First-principles data

When the reaction O-H* + HfCp2Me2 → O-Hf(C5H5)2Me* + CH4 (HfCp2Me2 = bis(cyclopentadienyl)dimethylhafnium) at a full inhibitor layer of trimethoxy(propyl)silane (bound by Si(nPr)(OMe)3 + H* → SiC5H13O2* + CH4O; 2.8 per nm²) on a-SiO2 (4.1 OH/nm²) (supercell area of 1.45 nm²) is calculated with rev-vdW-DF2//r²SCAN+rVV10 (remark: not checked against measurements; from a constrained structure, not a true saddle; one patch of a glass that a learned potential made; the slab has a lower form), the ETS − E(separated reactants) is 4.40 eV, the transition-state energy relative to the adsorbed state is 4.97 eV and the ΔETS = ETS(with inhibitor) − ETS(without inhibitor), best site on each surface is 5.13 eV.

When the reaction [C2H5S]* + Mo(CO)6 → [C2H5S]Mo(CO)5* + CO at a full inhibitor layer of ethanethiol (bound by EtSH + OH* → C2H5S* + H2O; 4.5 per nm²) on a-Al2O3 (7.2 OH/nm²) (supercell area of 1.11 nm²) is calculated with ωB97M-V//r²SCAN+rVV10 (remark: not checked against measurements; one patch of a glass that a learned potential made; the slab has a lower form), the ETS − E(separated reactants) is 0.66 eV, the transition-state energy relative to the adsorbed state is 1.22 eV, the reaction energy from the separated reactants to the adsorbed products is 0.07 eV and the overall reaction energy, separated reactants to separated products is 0.08 eV.

When the reaction [C2H3O2]* + Mo(cht)(CO)3 → [C2H3O2]Mo(cht)(CO)2* + CO (Mo(cht)(CO)3 = tricarbonyl(cycloheptatriene)molybdenum) at a full inhibitor layer of acetic acid (bound by AcOH → C2H3O2* + ½ H2; 5.6 per nm²) on bare TiN(100) (1.78 nm² cell) is calculated with r²SCAN+rVV10 (remark: not checked against measurements; from a constrained structure, not a true saddle), the ETS − E(separated reactants) is 3.81 eV and the transition-state energy relative to the adsorbed state is 4.45 eV.

We ran rev-vdW-DF2//r²SCAN+rVV10 on the reaction N-H* + MoCp2H2 → N-MoH2(C5H5)* + CpH (MoCp2H2 = bis(cyclopentadienyl)dihydridomolybdenum) at a full inhibitor layer of acetylacetone (enol) (bound by Hacac + NH2* → C5H7O2* + NH3; 3.4 per nm²), less one molecule per cell, on amorphous Si3N4 with 4.3 NH2 and 4.3 NH per nm² (1.16 nm² cell) (remark: not checked against measurements; a spectator ligand has slipped on or left its metal; its edge-sharing tetrahedra may be unusually reactive; one patch of a glass that a learned potential made; the slab has a lower form) and found that its ETS − E(separated reactants) is 2.62 eV, its transition-state energy relative to the adsorbed state is 3.29 eV and its ΔETS = ETS(with inhibitor) − ETS(without inhibitor), best site on each surface is 1.26 eV.

When the reaction [S]* + HfCl4 → Cl* + [S]HfCl3* at a full inhibitor layer of butanethiol (bound by BuSH → C4H9* + S* + ½ H2; 2.7 per nm²) on clean (110) facet of W (supercell area of 1.48 nm²) is calculated with rev-vdW-DF2//r²SCAN+rVV10 (remark: not checked against measurements; an unconfirmed saddle; the top may be a constrained point on the way into the layer), the ETS − E(separated reactants) is -0.19 eV and the transition-state energy relative to the adsorbed state is 0.33 eV.

When the reaction [C5H7O2]* + Ru(EtCp)2 → EtCp* + [C5H7O2]Ru(EtCp)* (Ru(EtCp)2 = bis(ethylcyclopentadienyl)ruthenium) at a full inhibitor layer of acetylacetone (enol) (bound by Hacac + OH* → C5H7O2* + H2O; 3.3 per nm²) on a-HfO2 (6.7 OH/nm²) (supercell area of 1.19 nm²) is calculated with rev-vdW-DF2//r²SCAN+rVV10 (remark: not checked against measurements; from a constrained structure, not a true saddle; one patch of a glass that a learned potential made), the ETS − E(separated reactants) is 3.82 eV.

We ran optB88-vdW//r²SCAN+rVV10 on the reaction HfCp(OMe)3 → Hf(C5H5)(OMe)2* + OMe* (HfCp(OMe)3 = (cyclopentadienyl)trimethoxohafnium) at a full inhibitor layer of butanethiol (bound by BuSH → C4H9S* + ½ H2; 5.7 per nm²), less one molecule per cell, on clean (0001) facet of Ru (supercell area of 1.57 nm²) (remark: not checked against measurements; from a constrained structure, not a true saddle) and found that its ETS − E(separated reactants) is 2.80 eV, its transition-state energy relative to the adsorbed state is 3.73 eV and its ΔETS = ETS(with inhibitor) − ETS(without inhibitor), best site on each surface is 4.72 eV.

We ran optB88-vdW//r²SCAN+rVV10 on the reaction O-H* + Ru(EtCp)2 → O-Ru(EtCp)* + EtCpH (Ru(EtCp)2 = bis(ethylcyclopentadienyl)ruthenium) at a full inhibitor layer of acetylacetone (enol) (bound by Hacac + OH* → C5H7O2* + H2O; 3.1 per nm²), less one molecule per cell, on a-Ta2O5 (4.7 OH/nm²) (supercell area of 1.27 nm²) (remark: not checked against measurements; a lower path may exist; one patch of a glass that a learned potential made; the slab has a lower form) and found that its ETS − E(separated reactants) is 0.94 eV, its transition-state energy relative to the adsorbed state is 2.31 eV and its ΔETS = ETS(with inhibitor) − ETS(without inhibitor), best site on each surface is 1.10 eV.

When the reaction [C2H2N3]* + HfCl4 → Cl* + [C2H2N3]HfCl3* at a full inhibitor layer of 1,2,4-triazole (bound by triazole → C2H2N3* + ½ H2; 5.4 per nm²) on bare Cu(111) (1.48 nm² cell) is calculated with rev-vdW-DF2//r²SCAN+rVV10 (remark: not checked against measurements; the top may be a constrained point on the way into the layer), the ETS − E(separated reactants) is -0.29 eV.